[LDA] PbC (R-3m): formation energy = 1.03 eV atom⁻¹
[LDA] Ag2ClF (P4/mmm): formation energy = -0.70 eV atom⁻¹